Computed values

compound & symmetry & system & functional & remark & result \\
\hline
CuGaOS & P3m1 & (11-20) surface, 3.5 Å film & PBEsol+D3(BJ) & - & VBM depth below vacuum 5.22 eV \\
HfMoN$_{2}$ & P-6m2 & - & PBE & - & a-axis length 3.005 angstrom; unit-cell edge length c 5.561 angstrom; density 11.55 g cm⁻³; mean nearest-neighbor separation 2.203 angstrom; separation of the closest pair of atoms 2.182 angstrom \\
CoNi6 & C2/m & (100) surface, 14.9 Å film & vdW-DF & doubtful: it includes the strain energy of another functional's geometry & E$_{surf}$ 2.31 J m-2 \\
Sn$_{2}$GeSeTe$_{2}$ & P3m1 & Bi incorporated on the Sn sublattice (next to 6 Te), 1/8 substitution & rSCAN & - & theoretical gap between the highest occupied and lowest unoccupied levels 0.000 eV \\
NbPO5 & P4/nmm & neutral P vacancy, 28-atom cell, from the pure elements & SevenNet-0 (machine-learned potential) & - & defect formation energy 15.32 eV \\
AgAu3 & P-3m1 & - & EAM (force field) & - & largest normal-mode wavenumber at the simulation cell's Brillouin-zone center 140.1 cm-1; alloy formation energy referenced to the P63/mmc phases of gold and silver -9.919 meV/atom \\
Sb$_{2}$Se$_{2}$Te & R3m & neutral Sb antisite on the Se site (6-fold site), biaxially strained by +3% in the (0001) plane, supercell of 35 atoms, pure-element chemical potentials & PBE+D3 & - & defect formation energy 1.27 eV \\
ordered Hf$_{0.5}$Zr$_{0.5}$Cl$_{4}$ & P2 & - & PBE+D3(BJ) & doubtful & hole effective mass (harmonic mean over directions) 2.040 m0 \\
InAlCTe & R3m & (11-20) facet, 5.4 Å slab & PBEsol & - & vacuum work function 4.32 eV \\
TaIrSi$_{2}$ & Pmn2$_{1}$ & (1 1 0) facet, 10.0 Å slab & PBE & - & mean nearest-neighbor separation 2.448 angstrom; geometric slab thickness excluding atomic radii 9.521 angstrom; separation of the closest pair of atoms 2.319 angstrom \\
ThTc$_{2}$Si$_{2}$ & I4/mmm & Sr incorporated on the Th sublattice, at a (001) biaxial strain of +1.6% (ordered structure's axes), site fraction 1/5 & PET-OMat-S (machine-learned potential) & - & ΔE$_{sub}$ 1.68 eV \\
AuCrO2 & C2/m & neutral Cr vacancy, 32-atom cell, from the pure elements & r2SCAN+rVV10 & doubtful: it includes the strain energy of another functional's geometry & defect formation energy 5.92 eV \\
Cd6S5Te & P3m1 & - & PET-OMat-S (machine-learned potential) & - & K$_{0}$ 49 GPa \\
monoclinic niobium ditelluride & C2/m & - & r2SCAN & - & near-Fermi-level density of states (DOS, window half-width ≈ 0.4 eV) 0.375 states/eV per atom \\
HfGeZrTiO$_{8}$ & I-4 & - & BLYP & - & hole effective mass (harmonic mean over directions) 2.250 m0 \\
PbSnPCl & R3m & S incorporated on the P sublattice, 1/7 substitution & PBEsol & - & a-axis length 4.120 angstrom; unit-cell edge length c 21.45 angstrom; mean distance between the dopant and its 6 nearest neighbours 2.910 angstrom; volume change per atom 0.529 % \\